Computed values

We ran rev-vdW-DF2 on the elementary step Ru(acac)3* → Ru(CH3C(O)CHC(CH2)O)(acac)2* + H* on Ru(10-15) with 5.9 Si nm⁻² preadsorbed (1.69 nm² cell, acac: acetylacetonate) (remark: this method missed its lab check on clean surfaces' barriers; it binds differently on the clean surface) and found that its ΔE_TS relative to the clean surface (gas-phase reference for both) is 3.62 eV.
When the reaction Rh(acac)(cod)* + O* → Rh(cyclo[CH2CH2CHCHCH2CHCHCH])(acac)* + OH* on Rh(111) precovered with 7.6 O per nm² (1.57 nm² cell, acac: acetylacetonate, cod: 1,5-cyclooctadiene) is calculated with RPBE//rev-vdW-DF2 (remark: the layer has a lower arrangement that the search missed; the layer rearranges into a higher form than its reference, and a lower one may exist; the search may have missed a lower arrangement of the layer; the clean surface's cell may differ in width; it binds differently on the clean surface), the ΔE_TS relative to the clean surface (gas-phase reference for both) is 1.68 eV.
We ran optB88-vdW//rev-vdW-DF2 on N2H4* → NH2NH* + H* on Mo(321) precovered with 9.0 CO/nm² (surface cell area 1.11 nm²) (remark: the same calculation in rev-vdW-DF2 missed its lab check on clean surfaces' barriers; the layer has a lower arrangement that the search missed; counts from the reactant's rearranged layer; the search may have missed a lower arrangement of the layer) and found that its ΔE_TS relative to the clean surface (gas-phase reference for both) is 0.13 eV.
When the loss of H from Ir(acac)(CO)2* to give Ir(CH3C(O)CC(CH3)O)(CO)2* and H* on Ir(111) precovered by NH at 5.6 per nm² (1.61 nm² cell, acac: acetylacetonate) is calculated with r2SCAN+rVV10//rev-vdW-DF2 (remark: the same calculation in rev-vdW-DF2 missed its lab check on clean surfaces' barriers; the layer has a lower arrangement that the search missed; the barrier may be far too high, as the path may not begin at the reactant's lowest pose; the layer rearranges into a higher form than its reference, and a lower one may exist; the search may have missed a lower arrangement of the layer; it binds differently on the clean surface), the ΔE_TS relative to the clean surface (gas-phase reference for both) is 0.81 eV.